Computed values

With r²SCAN+rVV10, we obtain for a W atom (in Cl2W; bonded to 2 Cl, and to 4 Si and 3 Co of the surface) of reacted WCl5 (split into Cl2W (on Co and Si), 2 × Cl (on Si) and Cl (on Co and Si)) on (111)-oriented CoSi₂ with a bare surface ending in the atomic planes Si, Co, Si (at a coverage of 0.91/nm²) (remark: other products may be lower) a shortest W-Cl bond distance of 2.28 Å, a longest W–Cl bond length of 2.61 Å, a distance from W to the nearest surface Si atom of 2.41 Å, a d_max(W–Si_surf) of 2.59 Å, a distance from W to the nearest surface Co atom of 2.59 Å and a d_max(W–Co_surf) of 2.73 Å.

With r²SCAN+rVV10, we obtain for a W atom (in Cl3W; bonded to 3 Cl, and to 2 Ru and 2 Al of the surface) of reacted WCl5 (split into Cl3W (on Al and Ru) and 2 × Cl (on Al and Ru)) on bare RuAl(110) (coverage 1.00 per nm²) (remark: other products may be lower) a shortest W-Cl bond distance of 2.27 Å, a longest W–Cl bond length of 2.41 Å, a distance from W to the nearest surface Ru atom of 2.35 Å, a d_max(W–Ru_surf) of 2.47 Å, a distance from W to the nearest surface Al atom of 3.02 Å and a d_max(W–Al_surf) of 3.06 Å.